DFT results

compound  symmetry  experiment  functional  result
BaB6  Pm-3m  Young's modulus 385 GPa (298 K)  DFT-PBE  Hill-averaged shear modulus GH 130.1 GPa; VRH Young's modulus 300.4 GPa; single-crystal elastic constant C11 381.9 GPa; single-crystal elastic constant C12 26.33 GPa; single-crystal elastic constant C44 105.4 GPa; Poisson's ratio (Voigt–Reuss–Hill average) 0.154
SrAl2HfO6  Imm2  -  HSE06@PBE  calculated Eg^dir 5.883 eV